## clean α-Al<sub>2</sub>O<sub>3</sub>(0001) surface, surface Al atom (bonded to 3 O, and to Cl of the adsorbate; 0.4 Å above the adsorbate-free surface's top heavy atom; one of 3 alike) beside intact adsorbed GaCl3, coverage 0.73 per nm²
r2SCAN ΔSCF on r2SCAN+rVV10 geometries results
remark: its lab check passed, but had no case like this; its calibration, in a metal, may not carry over
Al 2p3/2 binding energy (referenced to the vacuum level of the adsorbate-free surface, calibrated to one measured line): 79.11 eV

## bare Al(111) surface, surface Al atom (bonded to 6 Al, and to Cl of the adsorbate; 0.3 Å above the adsorbate-free surface's top heavy atom) beside the adsorbed product of the step AlCl3 → AlCl2* + Cl*, coverage 0.91 per nm²
r2SCAN ΔSCF on r2SCAN+rVV10 geometries results
remark: its lab check passed, but had no case like this; the product may have lower forms
Al 2p3/2 BE (vs. E<sub>F</sub>, one-point calibration to experiment): 73.02 eV
ΔE<sub>B</sub>(Al 2p3/2) relative to the substrate line: 0.37 eV
initial-state contribution to the substrate-referenced aluminum 2p3/2 binding-energy shift: 0.26 eV
screening component of the substrate-referenced aluminum 2p3/2 binding-energy shift: 0.11 eV